We ran PBEsol on HSE06 bands + spin-orbit coupling on rhombohedral magnesium telluride (MgTe) (space group R3̄m) (remark: doubtful) and found that its 300 K ab-plane hole mobility μh is 38.42 cm²/(V s), its hole drift mobility μp (∥ c, T = 300 K) is 135.4 cm²/(V s), its average hole mobility in the strained plane at 300 K is 38.42 cm²/(V s) and its hole mobility perpendicular to the strained plane at 300 K is 135.4 cm²/(V s).
We ran PBEsol on HSE06 bands + spin-orbit coupling on CdZnS2 (space group P3m1) and found that its 300 K ab-plane hole mobility μh is 28.68 cm²/(V s), its hole drift mobility μp (∥ c, T = 300 K) is 19.05 cm²/(V s), its average hole mobility in the strained plane at 300 K is 28.68 cm²/(V s) and its hole mobility perpendicular to the strained plane at 300 K is 19.05 cm²/(V s).
We ran PBEsol on HSE06 bands + spin-orbit coupling on trigonal MgCdZnS₃ (space group P3m1) and found that its 300 K ab-plane hole mobility μh is 22.59 cm²/(V s), its hole drift mobility μp (∥ c, T = 300 K) is 1.626 cm²/(V s), its average hole mobility in the strained plane at 300 K is 22.59 cm²/(V s) and its hole mobility perpendicular to the strained plane at 300 K is 1.626 cm²/(V s).
We ran PBEsol on HSE06 bands + spin-orbit coupling on wurtzite boron phosphide (remark: doubtful) and found that its 300 K ab-plane hole mobility μh is 2168 cm²/(V s), its hole drift mobility μp (∥ c, T = 300 K) is 1718 cm²/(V s), its average hole mobility in the strained plane at 300 K is 2168 cm²/(V s) and its hole mobility perpendicular to the strained plane at 300 K is 1718 cm²/(V s). Experiment gives BP (adamantine, F-43m) a hole mobility of 500 cm²/(V s) (300 K, Hall mobility). Experiment gives BP (zincblende, F-43m) a hole mobility of 500 cm²/(V s) (300 K, heavy holes).
We ran PBEsol on HSE06 bands + spin-orbit coupling on tetragonal AlB₃N₄ (space group P4̄m2) and found that its 300 K ab-plane hole mobility μh is 62.65 cm²/(V s), its hole drift mobility μp (∥ c, T = 300 K) is 51.51 cm²/(V s), its average hole mobility in the strained plane at 300 K is 62.65 cm²/(V s) and its hole mobility perpendicular to the strained plane at 300 K is 51.51 cm²/(V s).
When rhombohedral Al4C3 (space group R-3m) is calculated with PBEsol on HSE06 bands + spin-orbit coupling, the 300 K ab-plane hole mobility μh is 29.84 cm²/(V s), the hole drift mobility μp (∥ c, T = 300 K) is 11.76 cm²/(V s), the average hole mobility in the strained plane at 300 K is 20.80 cm²/(V s) and the hole mobility perpendicular to the strained plane at 300 K is 29.84 cm²/(V s).
When CuPt-ordered GaAlAs2 (space group R3m) is calculated with PBEsol on HSE06 bands + spin-orbit coupling (remark: doubtful), the 300 K ab-plane hole mobility μh is 258.4 cm²/(V s), the hole drift mobility μp (∥ c, T = 300 K) is 227.7 cm²/(V s), the average hole mobility in the strained plane at 300 K is 258.4 cm²/(V s) and the hole mobility perpendicular to the strained plane at 300 K is 227.7 cm²/(V s).
When YTeH (space group P-6m2) is calculated with PBEsol on HSE06 bands + spin-orbit coupling, the 300 K ab-plane hole mobility μh is 712.0 cm²/(V s), the hole drift mobility μp (∥ c, T = 300 K) is 194.7 cm²/(V s), the μp (∥ stress, 300 K) is 194.7 cm²/(V s) and the average hole mobility perpendicular to the stress at 300 K is 712.0 cm²/(V s).
We ran PBEsol on HSE06 bands + spin-orbit coupling on tetragonal ordered Mg₀.₅Zn₀.₅Te (space group P4̄m2) and found that its 300 K ab-plane hole mobility μh is 60.35 cm²/(V s), its hole drift mobility μp (∥ c, T = 300 K) is 57.33 cm²/(V s), its average hole mobility in the strained plane at 300 K is 58.84 cm²/(V s) and its hole mobility perpendicular to the strained plane at 300 K is 60.35 cm²/(V s).
We ran PBEsol on HSE06 bands + spin-orbit coupling on trigonal ordered Ga₀.₅Al₀.₅N (space group P3m1) and found that its 300 K ab-plane hole mobility μh is 53.50 cm²/(V s), its hole drift mobility μp (∥ c, T = 300 K) is 21.69 cm²/(V s), its average hole mobility in the strained plane at 300 K is 37.59 cm²/(V s) and its hole mobility perpendicular to the strained plane at 300 K is 53.50 cm²/(V s). Measurements on Ga0.5Al0.5N (alloy, wurtzite, P63mc) find a hole mobility of 2.7 cm²/(V s) (film, 2.2e+17 carriers per cm³, p-type, Mg-doped, on AlN/sapphire template).
When GaAl2P3 (space group P3m1) is calculated with PBEsol on HSE06 bands + spin-orbit coupling, the 300 K ab-plane hole mobility μh is 156.9 cm²/(V s), the hole drift mobility μp (∥ c, T = 300 K) is 83.18 cm²/(V s), the μp (∥ stress, 300 K) is 83.18 cm²/(V s) and the average hole mobility perpendicular to the stress at 300 K is 156.9 cm²/(V s).
When w-boron nitride is calculated with PBEsol on HSE06 bands + spin-orbit coupling, the 300 K ab-plane hole mobility μh is 564.3 cm²/(V s), the hole drift mobility μp (∥ c, T = 300 K) is 350.4 cm²/(V s), the μp (∥ stress, 300 K) is 564.3 cm²/(V s) and the average hole mobility perpendicular to the stress at 300 K is 457.3 cm²/(V s). In the lab, BN (cubic, F-43m) shows a hole mobility of 500 cm²/(V s) (300 K), a hole mobility of 500 cm²/(V s) (5e+18 carriers per cm³, Hall mobility, p-type) and a hole mobility of 500 cm²/(V s) (300 K, p-type, acceptor concentration 5e18 cm-3).
We ran PBEsol on HSE06 bands + spin-orbit coupling on tetragonal ordered Mg₀.₅Zn₀.₅S (space group P4̄m2) (remark: doubtful) and found that its 300 K ab-plane hole mobility μh is 19.81 cm²/(V s), its hole drift mobility μp (∥ c, T = 300 K) is 18.40 cm²/(V s), its average hole mobility in the strained plane at 300 K is 19.81 cm²/(V s) and its hole mobility perpendicular to the strained plane at 300 K is 18.40 cm²/(V s).
When tetragonal Si₅Ge (space group I4̄m2) is calculated with PBEsol on HSE06 bands + spin-orbit coupling, the 300 K ab-plane hole mobility μh is 970.0 cm²/(V s).
When hexagonal zinc telluride (ZnTe) (space group P6₄22) is calculated with PBEsol on HSE06 bands + spin-orbit coupling, the 300 K ab-plane hole mobility μh is 56.70 cm²/(V s), the hole drift mobility μp (∥ c, T = 300 K) is 378.8 cm²/(V s), the μp (∥ stress, 300 K) is 56.70 cm²/(V s) and the average hole mobility perpendicular to the stress at 300 K is 217.7 cm²/(V s). When ZnTe (F-43m) is measured, the hole mobility is 0.01 m²/(V s) (300 K, p-type). When ZnTe (zinc blende, F-43m) is measured, the hole mobility is 100 cm²/(V s) (approximate).
We ran PBEsol on HSE06 bands + spin-orbit coupling on tetragonal ordered Sc₀.₇₅In₀.₂₅N (space group I4/mmm) and found that its 300 K ab-plane hole mobility μh is 227.1 cm²/(V s), its hole drift mobility μp (∥ c, T = 300 K) is 1.434 cm²/(V s), its μp (∥ stress, 300 K) is 1.434 cm²/(V s) and its average hole mobility perpendicular to the stress at 300 K is 227.1 cm²/(V s).
We ran PBEsol on HSE06 bands + spin-orbit coupling on In2AlN3 (space group P-3m1) and found that its 300 K ab-plane hole mobility μh is 51.44 cm²/(V s), its hole drift mobility μp (∥ c, T = 300 K) is 107.7 cm²/(V s), its average hole mobility in the strained plane at 300 K is 51.44 cm²/(V s) and its hole mobility perpendicular to the strained plane at 300 K is 107.7 cm²/(V s).
When HP3-silicon disulfide is calculated with PBEsol on HSE06 bands + spin-orbit coupling, the 300 K ab-plane hole mobility μh is 23.18 cm²/(V s), the hole drift mobility μp (∥ c, T = 300 K) is 22.95 cm²/(V s), the μp (∥ stress, 300 K) is 22.95 cm²/(V s) and the average hole mobility perpendicular to the stress at 300 K is 23.18 cm²/(V s).
When SnSi5 (space group P3m1) is calculated with PBEsol on HSE06 bands + spin-orbit coupling (remark: doubtful), the 300 K ab-plane hole mobility μh is 2643 cm²/(V s), the hole drift mobility μp (∥ c, T = 300 K) is 426.0 cm²/(V s), the average hole mobility in the strained plane at 300 K is 2643 cm²/(V s) and the hole mobility perpendicular to the strained plane at 300 K is 426.0 cm²/(V s).
We ran PBEsol on HSE06 bands + spin-orbit coupling on tetragonal ordered Mg₀.₅Cd₀.₅S (space group P4̄m2) and found that its 300 K ab-plane hole mobility μh is 20.10 cm²/(V s), its hole drift mobility μp (∥ c, T = 300 K) is 17.15 cm²/(V s), its average hole mobility in the strained plane at 300 K is 20.10 cm²/(V s) and its hole mobility perpendicular to the strained plane at 300 K is 17.15 cm²/(V s).
When trigonal WSTe (space group P3̄m1) is calculated with PBEsol on HSE06 bands + spin-orbit coupling, the 300 K ab-plane hole mobility μh is 186.8 cm²/(V s), the hole drift mobility μp (∥ c, T = 300 K) is 5.918 cm²/(V s), the average hole mobility in the strained plane at 300 K is 186.8 cm²/(V s) and the hole mobility perpendicular to the strained plane at 300 K is 5.918 cm²/(V s).